First-principles data

Task: estimate the harmonic transition-state theory on optB88-vdW//rev-vdW-DF2 result for the elementary step SiHCl3* → SiCl3* + H* on the Si termination of CoSi2(111) at 9.0 nm⁻² Cl precoverage (slab area 1.12 × 10⁻¹⁴ cm² per cell) (remark: the same calculation in rev-vdW-DF2 missed its lab check on clean surfaces' barriers; the barrier may be too high, as the path starts above the reactants' lowest state; the surface itself rearranges; the layer rearranges into a higher form than its reference, and a lower one may exist; may include a further rebuilding of the surface; may be too fast, as any rise to the separated fragments isn't counted).
Answer: log10 of the unblocked reaction probability per gas-surface encounter at 300 °C (no blocking by the layer) -24.7

Task: estimate the harmonic transition-state theory on optB88-vdW//rev-vdW-DF2 result for N2H4(ad) → 2 NH2(ad) on Ir(111) (NH precoverage: 7.8 nm⁻²) (slab area 1.03 × 10⁻¹⁴ cm² per cell) (remark: the same calculation in rev-vdW-DF2 missed its lab check on clean surfaces' barriers; the barrier may be too high, as the path starts above the reactants' lowest state; the layer rearranges into a higher form than its reference, and a lower one may exist; any barrier to entering the layer is left out).
Answer: log10 of the unblocked reaction probability per gas-surface encounter at 300 °C (no blocking by the layer) -3.1

Task: estimate the harmonic transition-state theory on r2SCAN+rVV10//rev-vdW-DF2 result for the reaction Mo(CH2CHCH2)Cp(CO)2* → Mo(CH2CHCH2)(CO)2* + (Cp)* on Mo(110) precovered with 1.7 CH2CHCH2 per nm² (slab area 1.75 × 10⁻¹⁴ cm² per cell) (remark: the same calculation in rev-vdW-DF2 missed its lab check on clean surfaces' barriers; a lower path may have been missed; only an estimate, as no saddle converged; may be too fast, as any rise to the separated fragments isn't counted; DFT didn't follow the whole path).
Answer: log10 of the unblocked reaction probability per gas-surface encounter at 300 °C (no blocking by the layer) 0.0

Q: What does harmonic transition-state theory on optB88-vdW//rev-vdW-DF2 give for the reaction Rh(C2H4)2(Cp)* → Rh(cyclo[CCHCHCHCH])(C2H4)2* + H* on Rh(111) precovered with 3.8 NH per nm² (1.57 nm² cell) (remark: the same calculation in rev-vdW-DF2 missed its lab check on clean surfaces' barriers; any barrier to entering the layer is left out; may be too fast, as any rise to the separated fragments isn't counted)?
A: The log10 of the unblocked reaction probability per gas-surface encounter at 300 °C (no blocking by the layer) is -0.9.

Q: What does harmonic transition-state theory on r2SCAN+rVV10//rev-vdW-DF2 give for the reaction HCl* → Cl* + H* on Si-terminated tetragonal MoSi2(112) precovered with 3.2 CH per nm² (slab area 1.24 × 10⁻¹⁴ cm² per cell) (remark: the same calculation in rev-vdW-DF2 missed its lab check on clean surfaces' barriers; any barrier to entering the layer is left out)?
A: The log10 of the unblocked reaction probability per gas-surface encounter at 300 °C (no blocking by the layer) is -0.4.

Q: What does harmonic transition-state theory on RPBE//rev-vdW-DF2 give for RuO2* dissociation to RuO* + O* on N/Ru(0001) with 5.9 N atoms/nm² (slab area 1.02 × 10⁻¹⁴ cm² per cell) (remark: any barrier to entering the layer is left out)?
A: The log10 of the unblocked reaction probability per gas-surface encounter at 300 °C (no blocking by the layer) is 0.0.

Task: estimate the harmonic transition-state theory on rev-vdW-DF2 result for the reaction AlH3(N(CH3)3)* → AlH2(N(CH3)3)* + H* on Al-terminated θ-CuAl2(001) precovered with 8.2 Cl per nm² (slab area 1.46 × 10⁻¹⁴ cm² per cell) (remark: this method missed its lab check on clean surfaces' barriers; the saddle has no imaginary mode on a rigid slab; the surface itself rearranges; the layer rearranges into a higher form than its reference, and a lower one may exist; any barrier to entering the layer is left out; may be too fast, as any rise to the separated fragments isn't counted).
Answer: log10 of the unblocked reaction probability per gas-surface encounter at 300 °C (no blocking by the layer) 0.0

Task: estimate the harmonic transition-state theory on RPBE//rev-vdW-DF2 result for the reaction Al(CH3CH(CH2)CH3)3* → Al(CH3CH(CH2)CH3)2* + CH3CH(CH2)CH3* on Al/Ni-terminated NiAl(110) precovered with 1.8 (Cp) per nm² (slab area 1.64 × 10⁻¹⁴ cm² per cell) (remark: the saddle has no imaginary mode on a rigid slab; getting through the layer probably has a higher barrier; may be too fast, as any rise to the separated fragments isn't counted).
Answer: log10 of the unblocked reaction probability per gas-surface encounter at 300 °C (no blocking by the layer) -20.6